B1 MgO, point defect Pd_Mg, in the q = +2 charge state / PBEsol / on-site force constant of Pd (in any direction) 37.7 eV/Å²